compound & space group & system & theory & result \\
\hline
cubic iridium monosilicide & #198 & uniaxial strain ∥ [001]: +1%, transverse dimensions constant & PBEsol & E(ε) − E(0) 1.530 meV/atom; uniaxial stress σ (positive in tension) 3.780 GPa \\
monoclinic Ta$_{3}$CN$_{2}$ & #12 & +0.5% uniaxial deformation along [100] & PET-OMAD-S (machine-learned potential) & E(ε) − E(0) 0.333 meV/atom; uniaxial stress σ (positive in tension) 1.989 GPa \\
trigonal gallium aluminum antimonide Ga$_{2}$AlSb$_{3}$ & #156 & under biaxial strain of +2% in the (10-10) plane, other dimensions fixed & PBEsol & E(ε) − E(0) 8.664 meV/atom; average in-plane normal stress (+ tensile, − compressive) 2.226 GPa \\
rock-salt ScS & Fm-3m & -1.5% biaxial strain in the (110) plane & PET-OMAD-S (machine-learned potential) & E(ε) − E(0) 4.828 meV/atom; average in-plane normal stress (+ tensile, − compressive) -3.111 GPa \\
CuPt-ordered InGaAs$_{2}$ & #160 & +1% uniaxial deformation along [0001] & SevenNet-0+D3(BJ) (machine-learned potential) & E(ε) − E(0) 0.555 meV/atom; uniaxial stress σ (positive in tension) 0.712 GPa \\
rhombohedral indium scandium zinc oxide InScZnO$_{4}$ & #160 & under biaxial strain of +1% in the (0001) plane & LDA & E(ε) − E(0) 2.357 meV/atom; average in-plane normal stress (+ tensile, − compressive) 3.261 GPa \\
NaLiTa2O6 & R3 & -1.5% uniaxial strain along [11-20] & PBE & E(ε) − E(0) 1.673 meV/atom; uniaxial stress σ (positive in tension) -2.816 GPa \\
cubic aluminum nitride & #216 & under biaxial strain of +0.8% in the (001) plane & PET-OMAD-S+D3(BJ) (machine-learned potential) & E(ε) − E(0) 1.125 meV/atom; average in-plane normal stress (+ tensile, − compressive) 2.139 GPa \\
rhombohedral magnesium iodide & #166 & under biaxial strain of +3% in the (0001) plane & PET-OMat-S+D3(BJ) (machine-learned potential) & E(ε) − E(0) 10.55 meV/atom; average in-plane normal stress (+ tensile, − compressive) 1.564 GPa \\
trigonal Bi$_{6}$TeSe$_{5}$ & #156 & under biaxial strain of +1% in the (0001) plane & PET-OMat-S+D3(BJ) (machine-learned potential) & E(ε) − E(0) 0.761 meV/atom; average in-plane normal stress (+ tensile, − compressive) 0.414 GPa \\
orthorhombic MgSiN2 & Pna21 & +2% biaxial strain in the (010) plane & MACE-MPA-0 (machine-learned potential) & E(ε) − E(0) 7.323 meV/atom; average in-plane normal stress (+ tensile, − compressive) 5.423 GPa \\
TaNbC2 & P-6 & -0.8% biaxial strain in the (0001) plane & CHGNet 0.3.0 (machine-learned potential) & E(ε) − E(0) 2.325 meV/atom; average in-plane normal stress (+ tensile, − compressive) -4.046 GPa \\
hexagonal Ti$_{6}$AlSiC$_{4}$ & #187 & under biaxial strain of +3% in the (0001) plane & MACE-MPA-0 (machine-learned potential) & E(ε) − E(0) 27.39 meV/atom; average in-plane normal stress (+ tensile, − compressive) 11.08 GPa \\
stishovite (silica) & #136 & +1.2% [001]/[100] shear strain & PBE & E(ε) − E(0) 0.835 meV/atom; τ 2.747 GPa \\
trigonal magnesium zinc oxide Mg$_{3}$Zn$_{5}$O$_{8}$ & #156 & +2% uniaxial deformation along [1-100] & SevenNet-0 (machine-learned potential) & E(ε) − E(0) 1.770 meV/atom; uniaxial stress σ (positive in tension) 2.341 GPa \\
monoclinic Ga$_{4}$Al$_{4}$N$_{7}$P & #8 & under biaxial strain of +2.4% in the (010) plane, other dimensions fixed & MACE-MPA-0+D3(BJ) (machine-learned potential) & E(ε) − E(0) 14.86 meV/atom; average in-plane normal stress (+ tensile, − compressive) 7.918 GPa \\